Computed values

formula; space group; case; theory; remark; result; lab value
Zr5Fe4Rh; P4/mmm; (110) surface, 8.9 Å film; MACE-MPA-0 (machine-learned potential); -; surface energy σ 1.7 J m⁻²; -
AgS₂; No. 9; neutral antisite silver on the sulfur sublattice (site 4 of 4), S-rich limit, 36-atom supercell; PET-MAD-S 1.6 (machine-learned potential); -; defect formation energy 1.1 eV; -
KDP-type H₆AsNO₄; -; sulfur-for-nitrogen substitution, 1 out of 4; AM05; doubtful: the cell's symmetry or starting geometry may have kept it from a lower structure; highest spin magnetic moment among all atomic sites 0.196 μ_B; -
Ca₂Ti₂S₅O; No. 42; -; BEEF-vdW; doubtful: it includes the strain energy of another functional's geometry; energy relative to the composition-weighted average of CaTiO₃ and CaTiS₃ in their I4/mcm forms 45.65 meV/atom; -
ZrCoNiSn; No. 216; (110)-oriented surface, d_slab = 8.8 Å; HSE; -; density of states N(E) averaged over approximately E_F ± 0.2 eV 0.444 states/eV per atom; -
TaNb3Ru4; I4/mmm; -; MACE-MPA-0 (machine-learned potential); -; ΔH_f -0.2 eV/atom; -
TlCoBiCl₆; No. 149; -; GGA-PBEsol; -; bulk elastic modulus 20 GPa; -
V₅Mo₄Rh; No. 123; (101)-oriented surface, d_slab = 11.9 Å; r²SCAN; -; WF 3.6 eV; -
Hf₂PdAu₃; No. 99; -; MACE-MPA-0 (machine-learned potential); -; "elastic tensor component C44 66.69 GPa; polycrystalline Poisson's ratio ν (Hill average) 0.370"; -
ZnSe; No. 21; -; mBJ; -; "strong-absorption onset (α = 10 μm⁻¹) 3.651 eV; power reflection coefficient at 589 nm 23.69 %; real part of the complex refractive index at 589 nm 2.897; extinction coefficient at 589 nm 0.014; real part of the complex refractive index at 193 nm 2.018; extinction coefficient at 193 nm 2.399"; ZnSe (F-43m): refractive index 2.66 (wavelength given as 500-600 nm)
Y6NiSn2; P-62m; -; vdW-DF2; -; density of states N(E) averaged over approximately E_F ± 0.4 eV 1.370 states/eV per atom; -
Ni₃Ge; No. 139; -; rev-vdW-DF2; -; "density of states N(E) averaged over approximately E_F ± 0.2 eV 0.648 states/eV per atom; average Fermi velocity 3.744 10⁵ m/s"; -
Ag4Al3; I4mm; -; HSEsol; -; density of states N(E) averaged over approximately E_F ± 0.4 eV 0.286 states/eV per atom; -
La3Pt2NiZnSn2; Amm2; (010) surface, 19.4 Å film; HSEsol; doubtful: it includes the strain energy of another functional's geometry; surface energy σ 1.2 J m⁻²; -
ordered Cs₀.₂Rb₀.₈Br; No. 71; -; GGA-PBEsol; -; "isotropic shear modulus μ (Hill approximation) 6.60 GPa; Hill Young's modulus E_H 17.03 GPa; polycrystalline Poisson's ratio ν (Hill average) 0.290; polycrystalline longitudinal sound velocity 2.523 km/s; transverse wave speed c_T in a polycrystalline solid 1.372 km/s"; -
scheelite-type BaWO4; I41/a; neutral F interstitial, 24-atom cell, from the pure elements; GGA-PBEsol; -; defect formation energy -0.5 eV; -